Calculated properties

With r2SCAN meta-GGA, we obtain for orthorhombic silver gallium disulfide a maximum longitudinal piezoelectric coefficient e_33* of 0.30 C/m2, a largest longitudinal piezoelectric charge coefficient of 5.0 pC/N, a largest shear piezoelectric strain coefficient of 8.8 pC/N, an absolute hydrostatic piezoelectric constant d_h of 0.8 pC/N, a maximum longitudinal piezoelectric voltage coefficient g_33* of 60.7 mV m/N and a max. thickness-mode k² of 0.9 %.

Calculations on LaMg2VN4 (Pmn21) with r2SCAN meta-GGA yield a maximum longitudinal piezoelectric coefficient e_33* of 0.63 C/m2, a largest longitudinal piezoelectric charge coefficient of 7.1 pC/N, a largest shear piezoelectric strain coefficient of 16.6 pC/N, an absolute hydrostatic piezoelectric constant d_h of 1.4 pC/N, a maximum longitudinal piezoelectric voltage coefficient g_33* of 47.8 mV m/N and a max. thickness-mode k² of 2.1 %.

With r²SCAN+U and HSE06, we obtain for MgMnGaO4 (magnesium manganese gallium oxide) (P4122, #91) a maximum longitudinal piezoelectric coefficient e_33* of 0.00 C/m2, a largest longitudinal piezoelectric charge coefficient of 0.0 pC/N, a largest shear piezoelectric strain coefficient of 0.0 pC/N, an absolute hydrostatic piezoelectric constant d_h of 0.0 pC/N, a maximum longitudinal piezoelectric voltage coefficient g_33* of 0.0 mV m/N and a max. thickness-mode k² of 0.0 %.

Calculations on Al2SiSe (I-42d, #122) with r2SCAN meta-GGA yield a maximum longitudinal piezoelectric coefficient e_33* of 0.23 C/m2, a largest longitudinal piezoelectric charge coefficient of 2.5 pC/N, a largest shear piezoelectric strain coefficient of 4.7 pC/N, an absolute hydrostatic piezoelectric constant d_h of 0.0 pC/N, a maximum longitudinal piezoelectric voltage coefficient g_33* of 24.1 mV m/N and a max. thickness-mode k² of 0.4 %.

Calculations on MgIn2Te2Se2 (C2) with r²SCAN+rVV10 and r²SCAN yield a maximum longitudinal piezoelectric coefficient e_33* of 0.24 C/m2, a largest longitudinal piezoelectric charge coefficient of 5.2 pC/N, a largest shear piezoelectric strain coefficient of 9.3 pC/N, an absolute hydrostatic piezoelectric constant d_h of 0.6 pC/N, a maximum longitudinal piezoelectric voltage coefficient g_33* of 58.5 mV m/N and a max. thickness-mode k² of 1.0 %.

With r2SCAN meta-GGA, we obtain for Al2Cu2Se3S (C2, #5) a maximum longitudinal piezoelectric coefficient e_33* of 0.12 C/m2, a largest longitudinal piezoelectric charge coefficient of 1.2 pC/N, a largest shear piezoelectric strain coefficient of 1.9 pC/N, an absolute hydrostatic piezoelectric constant d_h of 0.6 pC/N, a maximum longitudinal piezoelectric voltage coefficient g_33* of 15.7 mV m/N and a max. thickness-mode k² of 0.1 %.

Calculations on Te2Se (R3m, #160) with r²SCAN+rVV10 and r²SCAN yield a maximum longitudinal piezoelectric coefficient e_33* of 0.95 C/m2, a largest longitudinal piezoelectric charge coefficient of 27.2 pC/N, a largest shear piezoelectric strain coefficient of 53.5 pC/N, an absolute hydrostatic piezoelectric constant d_h of 13.2 pC/N, a maximum longitudinal piezoelectric voltage coefficient g_33* of 119 mV m/N and a max. thickness-mode k² of 5.2 %.

Calculations on Mg4HgS5 (R3m) with r2SCAN meta-GGA yield a maximum longitudinal piezoelectric coefficient e_33* of 0.43 C/m2, a largest longitudinal piezoelectric charge coefficient of 7.6 pC/N, a largest shear piezoelectric strain coefficient of 13.7 pC/N, an absolute hydrostatic piezoelectric constant d_h of 0.0 pC/N, a maximum longitudinal piezoelectric voltage coefficient g_33* of 98.8 mV m/N and a max. thickness-mode k² of 2.4 %.